Compound	Case	Functional	Remark	Result
V_O plus 2 N replacing 2 neighboring O, near the a-SiO2/a-InGaZnO4 heterointerface	depth in a-SiO2 = 0.3 Å, relative to interface 1	TASK	one site in one model; a metastable level in HSE06; involves a charge at which two N have bonded as N2 or its anion; the defect moves or rebonds away from this site; includes a wider rearrangement of the stack; the same calculation in HSE06 missed its lab check	(+2/+1) charge transition level above the a-InGaZnO4 VBM 0.42 eV
a Ga vacancy near the interface of amorphous Al2O3 on amorphous InGaZnO4	2.2 Å into the amorphous InGaZnO4 from interface 1	DFT-r2SCAN	one site in one model; the glass itself may hold the carrier; an unsure charge correction; the same calculation in HSE06 missed its lab check	(-1/-3) charge transition level above the a-InGaZnO4 VBM 0.98 eV
C on O's site with added H near the interface of amorphous HfO2 on amorphous InGaZnO4	6.7 Å into the amorphous InGaZnO4 from interface 1	DFT-HSE06	one site in one model; a metastable level; the passivant doesn't stay bonded at the defect; includes a wider rearrangement of the stack; an unsure charge correction; its depth differs with its charge; this method missed its lab check	(+4/+3) charge transition level above the a-InGaZnO4 VBM 1.23 eV